The reaction Hf(NMe2)4 → HfC8H24N4(H)* (in which the surface's O-H bond parts, with what it took from the surface in brackets; Hf(NMe2)4 = tetrakis(dimethylamido)hafnium) at a full inhibitor layer of imidazole (bound by imidazole + OH* → C3H3N2* + H2O; 3.3 per nm²) on a-HfO2 slab with 6.7 surface OH per nm² (cell footprint 1.19 nm², gas pressure set to 10 Pa) was studied in transition-state theory on ωB97M-V//r2SCAN+rVV10 (remark: not checked against measurements; from a constrained structure, not a true saddle; one patch of a glass that a learned potential made; the product can fall back, so it assumes a further step that takes 1 s; the true top may be higher; with estimated vibrations), where its log10 of the net rate per site in s⁻¹, ignoring competing reactions (150 °C) equals 0.7, its log10 of the net rate per site in s⁻¹, ignoring competing reactions (250 °C) equals -2.7 and its log10 of the net rate per site in s⁻¹, ignoring competing reactions (350 °C) equals -5.6.